DFT results

1. freestanding (111)-oriented Hf0.5Zr0.5O2 thin film 10 cation layers thick, cut from the ferroelectric orthorhombic Pca2_1 phase, polar c axis, alternating Hf/Zr planes, 1 × (F⁻ added to the positive face, O → F on the negative face) per 45 Å² surface cell: r²SCAN+rVV10 (remark: not checked against measurements) effective coordination number in cation layer 1 (counted from the polarization's positive face) 5.8, effective coordination number in cation layer 2 (counted from the polarization's positive face) 6.7, effective coordination number in cation layer 3 (counted from the polarization's positive face) 6.8, effective coordination number in cation layer 4 (counted from the polarization's positive face) 6.8, effective coordination number in cation layer 5 (counted from the polarization's positive face) 6.8, effective coordination number in cation layer 6 (counted from the polarization's positive face) 6.8
2. vacuum-separated HfO2 (110) slab containing 8 cation layers and constructed from the monoclinic structure (space group P21/c), surface loading of 3 HCl for every 38 Å² of each face: r²SCAN+rVV10 (remark: not checked against measurements) effective coordination number in cation layer 1 (counted from the surface, mean of both faces) 6.6, effective coordination number in cation layer 2 (counted from the surface, mean of both faces) 6.7, effective coordination number in cation layer 3 (counted from the surface, mean of both faces) 6.7, effective coordination number in cation layer 4 (counted from the surface, mean of both faces) 6.8